formula  symmetry  method  cell volume per atom [Å³ per atom]
Ta3SnPb2Se6  P-62m  PET-MAD-S 1.6 (machine-learned potential)  24